Calculated properties

crystal  functional  remark  Hirshfeld charge of the hafnium atom in the product [e]  Hirshfeld charge of the silicon atom in the product [e]
the gas-phase insertion HfI4 + SiF2 → Hf(SiF2I)I3  ωB97X-D3(BJ)  the bond is only partly broken in the product  0.32  0.33